With r²SCAN+rVV10, we obtain for a neutral V vacancy in SrVNiAs2 in I-4m2 (25-atom cell, from the pure elements) (remark: doubtful: it includes the strain energy of another functional's geometry) a formation energy E_f of 1.29 eV.
Calculations on neutral C_i in La2IrPt3Si4 in P-4m2, #115 (40-atom cell, chemical potentials of the pure elements) with HSE06 (remark: doubtful: it includes the strain energy of another functional's geometry) yield a formation energy E_f of 2.68 eV.